DFT results

Q: What does r2SCAN-L give for a neutral carbon interstitial defect (Cᵢ) in strontium copper gallium silicide SrCuGaSi₂ (I4̄m2) (25-atom host supercell, chemical potentials taken from the elemental phases) (remark: doubtful: it includes the strain energy of another functional's geometry)?
A: The defect formation enthalpy ΔH_f is 1.96 eV.

Task: estimate the r²SCAN result for a neutral Mn vacancy in MnCoP6 (C2/m) (32-atom cell, from the pure elements).
Answer: defect formation enthalpy ΔH_f 3.77 eV

Task: estimate the revTPSS result for a neutral vacant germanium site (Va_Ge) in titanium palladium germanide TiPdGe (P6̄m2) (36-atom host supercell, chemical potentials taken from the elemental phases) (remark: doubtful: it includes the strain energy of another functional's geometry).
Answer: defect formation enthalpy ΔH_f 3.36 eV

Q: What does HSE06 give for a neutral germanium self-interstitial (Geᵢ) in barium silver tin germanide Ba₂Ag₄SnGe₃ (P4̄m2) (30-atom host supercell, chemical potentials taken from the elemental phases) (remark: doubtful: it includes the strain energy of another functional's geometry)?
A: The defect formation enthalpy ΔH_f is 1.25 eV.

Q: What does r²SCAN give for a neutral vacant tin site (Va_Sn) in Fe-Ga-Sn compound Fe₃GaSn₂ (P6/mmm) (36-atom host supercell, chemical potentials taken from the elemental phases) (remark: doubtful)?
A: The defect formation enthalpy ΔH_f is 1.94 eV.

Task: estimate the SOGGA result for a neutral Ti-on-Mo antisite in TiMoMn4 (F-43m) (24-atom cell, from the pure elements).
Answer: defect formation enthalpy ΔH_f -0.62 eV

Q: What does PBEsol give for a neutral barium-on-lanthanum antisite defect (Ba_La) in barium lanthanum selenide BaLa₂Se₃ (P3̄m1) (24-atom host supercell, chemical potentials taken from the elemental phases)?
A: The defect formation enthalpy ΔH_f is 0.21 eV.

Q: What does PET-OMat-S (machine-learned potential) give for a neutral boron interstitial defect (Bᵢ) in USiSe (I4/mmm) (30-atom host supercell, chemical potentials taken from the elemental phases)?
A: The defect formation enthalpy ΔH_f is 1.01 eV.